Simulation summary

| formula | space group | system | functional | remark | result |
|---|---|---|---|---|---|
| NH3 adsorbed on bare zinc-blende ZnS(110) | - | coverage 0.82 per nm², intact | HSE06-D3//r2SCAN+rVV10 | the same calculation in r2SCAN+rVV10 missed its lab check | E_slab+ads − E_slab − E_ads,free -1.29 eV |
| 4H-SiC | P63mc | Cl on C's site next to interstitial H, 4H polytype, charge 0, Cs symmetry, local vibrational mode: the 3rd highest of 3, a bend or wag of H across its bond to Si | r2SCAN meta-GGA | - | H→D isotope shift of the defect's harmonic vibrational frequency -363.5 cm-1; harmonic frequency ratio r = ω(H)/ω(D) for deuterium substitution of the defect's hydrogen 1.348 |
| polar orthorhombic (Pca21) HfO2 with Cd on 6.25% of the cation sites and compensating vacancies on 3.12% of the O sites | - | stress-free, one quasi-random Hf30Cd2O62 cell, single domain, axis 1 the long one and 3 along the polarization as counted from fluorite | HSE06 hybrid DFT | not checked against measurements | elastic stiffness coefficient c44 (Voigt notation) 87 GPa; elastic stiffness coefficient c55 (Voigt notation) 77 GPa; elastic stiffness coefficient c66 (Voigt notation) 112 GPa |
| an extra La atom in amorphous SiO2 | - | mean over cells' lowest sites | PBEsol on r2SCAN geometries | not checked against measurements; a learned potential made the glass | (3+/+) defect level above the top of the valence band 2.11 eV; (+/0) defect level above the top of the valence band 4.46 eV |
| pristine (001) facet of C54-type TiSi2 | - | Cl atom (bonded to Ti of the surface) of reacted SiHCl3 (split into Cl2HSi (on Si and Ti) and Cl (on Ti)), coverage 0.64 per nm² | PBEsol ΔSCF on r2SCAN+rVV10 geometries | not checked against measurements; the thin slab distorts; the surface is metastable, as it has a lower form; other products may be lower | BE(Cl 2p3/2) + Φ(adsorbate-free surface) − BE(Cl 2p3/2, Cl bonded to Si in SiHCl3 gas) -4.54 eV |
| the Σ5 (310)[001] symmetric tilt grain boundary in β-Sn | - | - | r2SCAN meta-GGA | r2SCAN puts another bulk phase lower; a lower structure may exist; may depend on the cell's size; the boundary is a wide layer | distance of closest approach between Sn atoms 2.93 Å |
| silicon | - | H_i-O_i pair, charge 0, spin 1/2, about Cs symmetry | DD-PBE0 on HSE06 geometries | this charge is never the stable one; probably depends on the cell's size | total net spin on hydrogen atoms 0.06 electrons; total net spin on oxygen atoms 0.01 electrons; total net spin on silicon atoms 0.93 electrons |
| gas-phase dissociation GaCl2(dmae) → GaCl2 + dmae | - | dmae: 2-dimethylaminoethoxo | ωB97M-V//ωB97X-D3(BJ) | not checked against measurements | bond strength (BDE, 0 K) 4.77 eV |
| substrate-free brookite-type TiO2 film ((010) orientation, 2 cation layers) | - | indexed on a 9.2 × 5.4 × 5.1 Å cell, bare | r2SCAN on r2SCAN+rVV10 geometries | not checked against measurements; the film left that phase as it relaxed, and what it became depends on the search; these methods wrongly put other TiO2 phases below rutile | relative energy with respect to the bulk rutile phase (P42/mnm) 643.3 meV per cation |
| the aqueous cleavage of the Sn-O bond of Sn(OH)3-OSi(OH)3 (a cluster model of a silicate of Sn) by F⁻ | - | 3 further explicit waters, etchant at 1 mol/L, a path on which the metal first binds the new group | ωB97M-V/SMD//B3LYP-D4 | this method missed its lab check; includes the metal's uptake of water; the metal may hold too few waters; forms with a further bridge, which can be much lower, were left out | reactant complex (RC) electronic energy relative to infinitely separated reactants -118.9 kJ mol⁻¹; TS1 electronic energy relative to the free reactants (Sn-F bond forms) -101.5 kJ mol⁻¹; electronic energy of the 1st intermediate (target bond intact, non-water ligand added to the metal) minus the sum of the electronic energies of the isolated reactants -157.3 kJ mol⁻¹; electronic energy of the second transition state (2 hydrogen transfers) with respect to the isolated reactants -119.3 kJ mol⁻¹; electronic energy change from separated reactants to the second intermediate, in which the metal has gained a ligand other than water and the bond is still intact -135.0 kJ mol⁻¹; electronic energy of the third transition state (Sn–O bond breaking) with respect to the separated reactants -121.7 kJ mol⁻¹ |
| intermediate in the aqueous cleavage of the B-O bond of [B(OH)F2-OSiH3]⁻ (a cluster model of borosilicate glass) by HF with H3O⁺ | - | 3 further explicit waters, etchant at 1 mol/L, its parts already together, dissociative path; at this point: with the bond broken and nothing in its place | ωB97M-V/SMD//B3LYP-D4 | - | B-O WBO (bond to leaving group) 0.07; q_IAO(central B) 1.12 e; IAO-derived partial atomic charge on the O being displaced -0.88 e |
| rupture of the Si–N linkage of Si(NH2)3-NHSiH3, a molecular model of silicon nitride, by HF together with acetic acid in aqueous medium | - | 3 further explicit waters, etchant at 1 mol/L, its parts already together, associative path | LC-ωPBE-D3(BJ)/SMD//B3LYP-D4 | this method missed its lab check; probably overstates the barrier, as another protonated group would leave first; ωB97M-V's Si-N barriers are far below those from measured etch rates | free energy of activation ΔG_act (25 °C, max. rise from reactants or any prior minimum) 35.4 kJ mol⁻¹; log10(k_Eyring/s⁻¹) per bond at 25 °C with 1 mol/L pre-associated etchant 6.6 |
| CH3CH2I* → CH2CH2I* + H* on Mo(110) precovered with 2.7 CH2CHCH2/nm² | - | 1.12 nm² cell | r2SCAN+rVV10//rev-vdW-DF2 | not checked against measurements | reaction energy for separately adsorbed reactants and products -0.03 eV |
| Li2Ta3N5 | C2/m | r2SCAN structure, axes b < c < a | HSE06 hybrid DFT | - | ⟨v_F⟩ 7.46 ×10⁵ m/s |
| WCp2 adsorbed on W(110) | - | - | rev-vdW-DF2 | - | adsorbate net charge from Bader charge analysis -1.22 e; ΔΦ upon adsorption (1 adsorbate per 1.78 nm²) -0.98 eV; highest-frequency harmonic mode of the adsorbate 3149 cm-1 |
| the aqueous equilibrium [Ni(H2O)6]²⁺ + Br⁻ ⇌ [NiBr(H2O)5]⁺ + H2O | - | - | ωB97M-V/SMD//B3LYP-D4 with no outer waters | this method missed its lab check; the method's mean absolute error on like measurements is 8.1 log units | log10 of the complex formation constant at 25 °C 6.6; standard Gibbs free energy of reaction at 25 °C -37.7 kJ mol⁻¹ |
| aqueous conversion of [Fe(C2H6NO)(H2O)4]²⁺ (octahedral, sextet, ligand bound by 1 alcohol O and 1 amine N) to [Fe(C2H7NO)(OH)(H2O)4]²⁺ (octahedral, sextet, ligand bound by 1 alcohol O, protonated at amine N) | - | balanced by liquid water; ligand, in any protonation state: ethanolamine | PBE0-D3(BJ)/SMD//B3LYP-D4 with no outer waters | not checked against measurements | ΔG⦵ at 25 °C -2.1 kJ mol⁻¹ |
| low quartz (silica) | - | B_Si-P_Si pair, charge -1, spin 1/2, about C1 symmetry, nucleus: O with 1 P at 1.61 Å and 1 Si at 1.62 Å, 1.61 Å from the atom with the most spin, the lower in isotropic coupling's size of 2 such | HSE06 hybrid DFT | this charge is never the stable one | principal component of A(¹⁷O) with the smallest absolute value -16.4 MHz; principal component of A(¹⁷O) with the second-largest magnitude -16.8 MHz; oxygen-17 hyperfine interaction tensor eigenvalue farthest from zero -26.6 MHz; core spin-polarisation contribution to A_iso(¹⁷O) 1.95 MHz |
| [ZrCl(H2O)7]³⁺ dissolved in water | - | dodecahedral, singlet | B3LYP-D4/C-PCM with no outer waters | - | length of the Zr–Cl bond 2.467 Å; length of the shortest Zr–OH₂ bond 2.206 Å; d_max(Zr–OH2) 2.293 Å |
| Ge(111) with a single hydrogen atom chemisorbed on each first-layer germanium atom | - | etch step (*Ge)GeF3 + HF(g) → *GeH + GeF4(g) (HF breaking the last Ge-Ge back bond; once the site has reacted with 2 HF), 1.25 nm² cell | HSE06-D3(BJ)//r2SCAN+rVV10 | not checked against measurements; a better way to the gas may need less; may include the relief of strain in an etched pit; other bonds change too; the product probably lies well above its usual form | desorption energy of the gas-phase product 0.34 eV |
| gas-phase electron-impact dissociative ionization CoFCl + e⁻ → F⁺ + CoCl + 2e⁻ | - | - | B2GP-PLYP-D3(BJ)//ωB97X-D3(BJ) | not checked against measurements; spin-contaminated; an electronic state is unsure | thermochemical reaction threshold ΔE(0 K) 22.85 eV |
| a-InGaZnO (In:Ga:Zn = 1:4:1) | - | O atom (neighbours Ga at 1.84 Å (which has 4 O), Ga at 1.90 Å (5 O), Ga at 1.91 Å (3 O); 2.96 Å from the defect) at an O vacancy (charge 0; the missing O was bonded to 1 In and 2 Ga; nearest metals Ga at 1.3 Å, Ga at 1.7 Å, In at 2.5 Å, Ga at 3.1 Å and Ga at 3.4 Å) | r2SCAN meta-GGA | not checked against measurements; a learned potential made the glass; with the core hole its sign may differ | O 1s BE shift (initial state only) vs. mean O BE of the defect-free film 0.22 eV; initial-state ΔBE(O 1s) vs. the same atom without the defect -0.31 eV |
| [Sn(H2O)5]²⁺ + C2H3N3 = [Sn(C2H3N3)(H2O)3]²⁺ + 2 H2O (aqueous) | - | ligand, in any protonation state: 1,2,4-triazole | LC-ωPBE-D3(BJ)/SMD//B3LYP-D4 with no outer waters | the same calculation in ωB97M-V/SMD missed its lab check; the method's mean absolute error on like measurements is 8.8 log units | log10 of the complex formation constant at 25 °C 3.0 |
| monoclinic gallium(III) oxide | - | Zn_Ga defect, tetrahedral Ga site, charge -1, no free-carrier scattering, 1e20 defects/cm³ | PBEsol (partly with r2SCAN force constants) + T-matrix and Boltzmann transport | the same calculation in r2SCAN missed its lab check on dopants that give free carriers; the defect's scattering is probably a little low | defect contribution to the mean phonon scattering rate at 1.5 THz 0.48 ns⁻¹; defect contribution to the mean phonon scattering rate at 2 THz 2.1 ns⁻¹; defect contribution to the mean phonon scattering rate at 3 THz 10 ns⁻¹; defect contribution to the mean phonon scattering rate at 4 THz 22 ns⁻¹; defect contribution to the mean phonon scattering rate at 6 THz 40 ns⁻¹ |